Calculations on Ba24RuMo7O48 in P-1 with r2SCAN yield a shear modulus of 39 GPa and a Young's modulus of 103 GPa.

With r2SCANh, we obtain for Ag$_{40}$YSb$_7$S$_{32}$ in No. 8 an energy of formation of -0.3 eV/atom.

Calculations on NaScP2S6 in P-31c with a calculation of effective masses (r2SCAN on HSE06's structure, without spin-orbit coupling) yield a density-of-states mass of the electrons of 9.84 mₑ, a density-of-states mass of the holes of 6.71 mₑ, a mean hole mass of 2.14 mₑ, an electrons' least distance to the next band, among the states near their edge of 0.00 eV, an electron mass in the lightest direction of 2.53 mₑ and an electron mass in the heaviest direction of 29.13 mₑ.

Calculations on neutral V$_{\mathrm{O}}$ in LiNbO3-type magnesium titanium trioxide in No. 161 (O-rich chemical potentials) with r2SCAN yield a defect formation energy of 6.5 eV.

With r2SCAN, we obtain for LuGaO3 in P63cm an energy of formation of -3.0 eV/atom.

Calculations on Bi12MnIn3O28 in P1 with r2SCAN yield an energy of formation of -1.3 eV/atom.

Calculations on Ti$_8$ON$_3$ in No. 12 with r2SCAN yield an energy of formation of -1.6 eV/atom.

With r2SCAN, we obtain for Zr$_2$ScSi$_2$ in No. 127 a volume of 19 Å³/atom.

Calculations on ErEuTe$_2$ in No. 166 with r2SCAN+rVV10 yield a bulk modulus of 55 GPa.

Calculations on WRa$_2$O$_5$ in No. 1 with HSE06 yield a volume of 21 Å³/atom.

Calculations on Ag$_2$BaTe$_2$ in No. 62 with HSE06 yield a complexity factor of the holes in HSE06 of 1.1, a hole mass in HSE06, in the lightest direction of 0.22 mₑ, a hole mass in HSE06, in the heaviest direction of 0.90 mₑ, a least vertical distance from the holes' band to the next, near its edge, in HSE06 of 0.15 eV, an assured complexity factor of the holes in HSE06 of 1.1 and an assured density-of-states mass of the holes in HSE06 of 0.47 mₑ.

Calculations on Mn2HfSe6 in P-3m1 with r2SCAN+rVV10 yield a density of 6.27 g/cm³, an energy above competing phases of 16 meV/atom, a cohesive energy of 4.27 eV/atom and a states at Fermi level of 0.19 per eV per atom.

With r2SCAN+rVV10, we obtain for Si$_2$BAs (211) in No. 122 (remark: may be polar) a surface energy of 1.8 J/m2.

Calculations on Ti$_2$PbBaO$_6$ (010) in No. 38 with the study of adsorption in HSE06+D4 (starting from r2SCAN's structures) yield an adsorption energy of H by HSE06+D4 of 0.31 eV.

With r2SCAN, we obtain for Al$_{15}$GaAg$_{16}$Se$_8$S$_{24}$ (1$\bar{1}$0) in No. 1 a surface energy of 0.6 J/m2.

With r2SCANh, we obtain for KSbTe$_2$ in No. 166 a calculated least direct gap of 1.77 eV, a calculated band gap with spin-orbit coupling of 1.15 eV, a density of 4.84 g/cm³ and an energy above competing phases of 10 meV/atom.